Simulation summary

At the PBEsol ΔSCF on r2SCAN+rVV10 geometries level, a C atom (in a molecule with no bond to the surface; bonded to 3 C and Ir) of intact adsorbed (1,3-cyclohexadiene)(methylcyclopentadienyl)iridium on α-cristobalite SiO2(101) with 4.9 single silanols per nm² (coverage 0.61 per nm²) (remark: its lab check passed, but had no case like this) shows an EB(C 1s) (adsorbate-free surface E_vac = 0, calibrated to one experimental line) of 290.45 eV.

According to PBEsol ΔSCF on r2SCAN+rVV10 geometries, a C atom (in C5H5Mg; bonded to H, 2 C and Mg; one of 5 alike) of the adsorbed product of the step O-H* + MgCp2 → O-Mg(C5H5)* + CpH on HfO2(001) (monoclinic, hydroxylated, bridging OH at 7.6 nm⁻²) (adsorbed at a surface density of 0.95 × 10¹⁴ per cm²) (remark: its lab check passed, but had no case like this; the product may have lower forms) has an EB(C 1s) (adsorbate-free surface E_vac = 0, calibrated to one experimental line) of 288.90 eV.

At the HSE06 ΔSCF on r2SCAN+rVV10 geometries level, a C atom (bonded to 3 H and Al; C-Al 1.97 Å) of intact adsorbed AlMe2Cl on ZrO2(-111) (monoclinic, hydroxylated, bridging OH at 4.5 nm⁻²) (adsorbed at a surface density of 0.75 × 10¹⁴ per cm²) (remark: its lab check passed, but had no case like this; partly dissociated, with a bond stretched by over 18%; a bond of the surface opens) shows an EB(C 1s) (adsorbate-free surface E_vac = 0, calibrated to one experimental line) of 287.84 eV.

According to HSE06 ΔSCF on r2SCAN+rVV10 geometries, a C atom (in C5H13AlO; bonded to 3 H and Al; one of 2 alike) of reacted AlMe2(OiPr) (turned into C5H14AlO2 (with OH from the slab, on Si)) on OH/H-terminated Si0.5Ge0.5(100) (OH on Si and H on Ge of each dimer, alternating sides along the row) (adsorbed at a surface density of 0.82 × 10¹⁴ per cm²) (remark: its lab check passed, but had no case like this; one random arrangement of the alloy; other products may be lower) has an EB(C 1s) (adsorbate-free surface E_vac = 0, calibrated to one experimental line) of 287.84 eV.

According to HSE06 ΔSCF on r2SCAN+rVV10 geometries, a C atom (in C4F5; bonded to 2 F and 2 C) of reacted octafluorocyclobutane (split into C4F5 (on N and Si) and 3 × F (on Si)) on bare β-Si3N4 (0001) surface (adsorbed at a surface density of 0.67 × 10¹⁴ per cm²) (remark: its lab check passed, but had no case like this; the surface is metastable, as it has a lower form; other products may be lower; less sure, as electrons probably drifted into a level that the hole pulls down) has an EB(C 1s) (adsorbate-free surface E_vac = 0, calibrated to one experimental line) of 295.87 eV.

At the PBEsol ΔSCF on r2SCAN+rVV10 geometries level, a C atom (in C5HF4O2; bonded to 2 C and O, and to Ti of the surface) of reacted hexafluoroacetylacetone (enol) (split into C5HF4O2 (on Ti), 2 × F (on Ti) and H (on Ti)) on clean Ti(0001) (adsorbed at a surface density of 0.84 × 10¹⁴ per cm²) (remark: its lab check passed, but had no case like this; other products may be lower) shows an EB(C 1s) (EF = 0, calibrated to one experimental line) of 286.46 eV.

At the r2SCAN ΔSCF on r2SCAN+rVV10 geometries level, a C atom (in C5H7O2; bonded to H and 2 C) of reacted acetylacetone (enol) (split into C5H7O2 (on Al) and H (on O)) on bare α-Al2O3(1-102) (coverage 0.82 per nm²) (remark: other products may be lower) shows an EB(C 1s) (adsorbate-free surface E_vac = 0, calibrated to one experimental line) of 289.58 eV.

At the PBEsol ΔSCF on r2SCAN+rVV10 geometries level, a C atom (bonded to 3 H and Al; C-Al 1.95 Å) of intact adsorbed AlMe2Cl on bare anatase TiO2(101) (coverage 0.86 per nm²) (remark: its lab check passed, but had no case like this) shows an EB(C 1s) (adsorbate-free surface E_vac = 0, calibrated to one experimental line) of 288.36 eV.

At the PBEsol ΔSCF on r2SCAN+rVV10 geometries level, a C atom (in C2H6Al; bonded to 3 H and Al; C-Al 1.99 Å) of the adsorbed product of the step O-H* + AlMe3 → O-AlMe2* + CH4 on hydroxylated bixbyite Y2O3(111), with 3.1 bridging OH per nm² (coverage 0.52 per nm²) (remark: its lab check passed, but had no case like this; the product may have lower forms) shows an EB(C 1s) (adsorbate-free surface E_vac = 0, calibrated to one experimental line) of 287.58 eV.

According to HSE06 ΔSCF, an added C atom (bonded to 1 H at 1.12 Å and 3 Si at 1.92 to 1.95 Å; 4.1 Å into the Si from the interface) at C on Si's site with added H (charge -1; 3.8 Å into the Si from the interface) in a stack of (001)Si/SiO2 structure (remark: atoms' shifts narrowly missed their lab check; one small model of the interface) has a C 1s BE (vs. Si VBM, calibrated to one measured peak) of 282.45 eV.

According to PBEsol ΔSCF on r2SCAN+rVV10 geometries, a C atom (in C8H20N2OTa; bonded to 3 H and C; C-C 1.52 Å) of the adsorbed product of the step O-Ta(NtBu)(NEt2)2* + H2O → O-Ta(NtBu)(NEt2)(OH)* + HNEt2 (earlier: Ta(NtBu)(NEt2)3 binds at O-H and loses NEt2 as HNEt2) on a-Ta2O5 (4.7 OH/nm²) (adsorbed at a surface density of 0.79 × 10¹⁴ per cm²) (remark: its lab check passed, but had no case like this; one small patch, and a learned potential made the glass; the surface is metastable, as it has a lower form; the product may have lower forms) has an EB(C 1s) (adsorbate-free surface E_vac = 0, calibrated to one experimental line) of 289.67 eV.

According to HSE06 ΔSCF on r2SCAN+rVV10 geometries, a C atom (bonded to 3 H and C) of intact adsorbed EtOH on clean Cu2O(111) (adsorbed at a surface density of 0.81 × 10¹⁴ per cm²) (remark: its lab check passed, but had no case like this; another termination may be more stable; the surface is metastable, as it has a lower form; includes a rearrangement of the slab) has an EB(C 1s) (adsorbate-free surface E_vac = 0, calibrated to one experimental line) of 290.42 eV.

According to PBEsol ΔSCF on r2SCAN+rVV10 geometries, a C atom (bonded to H and 2 O) of intact adsorbed HCOOH on ZnO(10-10) (wurtzite), fluorinated, 11.9 F per square nanometre (adsorbed at a surface density of 0.75 × 10¹⁴ per cm²) (remark: its lab check passed, but had no case like this; the surface is metastable, as it has a lower form; at best metastable, as a reacted form is lower; less sure, as electrons probably drifted into a level that the hole pulls down) has an EB(C 1s) (adsorbate-free surface E_vac = 0, calibrated to one experimental line) of 295.34 eV.

According to PBEsol ΔSCF on r2SCAN+rVV10 geometries, a C atom (in CH3; bonded to 3 H, and to 3 Cu of the surface) of the adsorbed product of the step NMe2* → NMe* + CH3* (earlier: NMe2 is adsorbed alone) on clean Cu(111) (adsorbed at a surface density of 1.14 × 10¹⁴ per cm²) (remark: its lab check passed, but had no case like this; the product may have lower forms) has an EB(C 1s) (EF = 0, calibrated to one experimental line) of 283.83 eV.

At the PBEsol ΔSCF on r2SCAN+rVV10 geometries level, a C atom (in C4H10Ga; bonded to 3 H and C; 3.0 Å above the adsorbate-free surface's top heavy atom) of reacted GaEt3 (split into C4H10Ga (on O) and C2H5 (on Ga)) on bare β-Ga2O3 (010) surface (adsorbed at a surface density of 0.73 × 10¹⁴ per cm²) (remark: its lab check passed, but had no case like this; the surface is metastable, as it has a lower form; other products may be lower) shows an EB(C 1s) (adsorbate-free surface E_vac = 0, calibrated to one experimental line) of 290.71 eV.

At the HSE06 ΔSCF on r2SCAN+rVV10 geometries level, a C atom (in C4F3; bonded to F and C, and to Al of the surface) of reacted hexafluorobutadiene (split into 3 × F (on Al) and C4F3 (on Al and N)) on clean AlN(10-10) (adsorbed at a surface density of 1.08 × 10¹⁴ per cm²) (remark: its lab check passed, but had no case like this; other products may be lower) shows an EB(C 1s) (adsorbate-free surface E_vac = 0, calibrated to one experimental line) of 290.32 eV.

At the RPBE ΔSCF on r2SCAN+rVV10 geometries level, a C atom (bonded to H, 2 C and Co; C-C 1.40 to 1.44 Å, C-Co 2.15 Å; one of 4 alike) of intact adsorbed CoCp2 on clean Ir(111) (adsorbed at a surface density of 0.98 × 10¹⁴ per cm²) (remark: its lab check passed, but had no case like this; partly dissociated, with a bond stretched by over 18%; may be in another magnetic state) shows an EB(C 1s) (EF = 0, calibrated to one experimental line) of 284.13 eV.

According to RPBE ΔSCF on r2SCAN+rVV10 geometries, a C atom (bonded to 2 O, and to Al of the surface) of intact adsorbed CO2 on bare Al(111) (coverage 0.91 per nm²) (remark: its lab check passed, but had no case like this; at best metastable, as a reacted form is lower) has an EB(C 1s) (EF = 0, calibrated to one experimental line) of 285.83 eV.

At the HSE06 ΔSCF on r2SCAN+rVV10 geometries level, a C atom (bonded to 3 H and C; 2.1 Å above the adsorbate-free surface's top heavy atom; one of 2 alike) of intact adsorbed AlEt3 on bare Ge(100), with buckled dimers (p(2×2)) (coverage 0.78 per nm²) (remark: its lab check passed, but had no case like this; at best metastable, as a reacted form is lower) shows an EB(C 1s) (adsorbate-free surface E_vac = 0, calibrated to one experimental line) of 288.93 eV.

At the r2SCAN ΔSCF on r2SCAN+rVV10 geometries level, a C atom (in CH3; bonded to 3 H, and to Pd of the surface; one of 2 alike) of reacted GaMe3 (split into CH3Ga (on Pd) and 2 × CH3 (on Pd)) on clean Pd(111) (adsorbed at a surface density of 0.95 × 10¹⁴ per cm²) (remark: its lab check passed, but had no case like this; other products may be lower) shows an EB(C 1s) (EF = 0, calibrated to one experimental line) of 282.86 eV.

According to r2SCAN ΔSCF on r2SCAN+rVV10 geometries, a C atom (bonded to 3 H and N; one of 4 alike) of intact adsorbed W(NtBu)2(NMe2)2 on clean MgO(100) (adsorbed at a surface density of 0.57 × 10¹⁴ per cm²) (remark: its lab check passed, but had no case like this) has an EB(C 1s) (adsorbate-free surface E_vac = 0, calibrated to one experimental line) of 289.79 eV.

At the r2SCAN ΔSCF on r2SCAN+rVV10 geometries level, a C atom (bonded to H, 2 C and Ru, and to W of the surface) of intact adsorbed Ru(EtCp)2 on clean W(110) (adsorbed at a surface density of 0.88 × 10¹⁴ per cm²) (remark: its lab check passed, but had no case like this; partly dissociated, with a bond stretched by over 18%) shows an EB(C 1s) (EF = 0, calibrated to one experimental line) of 284.17 eV.

According to RPBE ΔSCF on r2SCAN+rVV10 geometries, a C atom (in C9H24HfN3; bonded to 2 H, N and C; one of 3 alike) of reacted Hf(NEtMe)4 (split into C9H24HfN3 (on Mo and O) and C3H8N (on Mo)) on Mo(110), with half a layer of O in threefold hollows (2×1) (coverage 0.55 per nm²) (remark: its lab check passed, but had no case like this; other products may be lower; the hole is probably overscreened in this small cell; a charge-transfer final state, so the main line may lie higher) has an EB(C 1s) (EF = 0, calibrated to one experimental line) of 285.98 eV.

According to HSE06 ΔSCF on r2SCAN+rVV10 geometries, a C atom (in C5H2F6O2; bonded to O and 2 C, and to Si of the surface) of reacted hexafluoroacetylacetone (enol) (inserted into a surface Si-Si bond) on Si(100)-(2×1) with one NH2 and one H coadsorbed on each dimer in a non-alternating arrangement along the row (adsorbed at a surface density of 0.85 × 10¹⁴ per cm²) (remark: its lab check passed, but had no case like this; other products may be lower) has an EB(C 1s) (adsorbate-free surface E_vac = 0, calibrated to one experimental line) of 291.19 eV.